Formula	Symmetry	System	Method	Nearest-neighbor N-P distance (charge state +1) [Å]	Nearest-neighbor N-P distance (charge state 0) [Å]	Nearest-neighbor N-P distance (charge state -1) [Å]
InAlP2	P-4m2	interstitial N	r2SCAN	1.58	1.67	1.72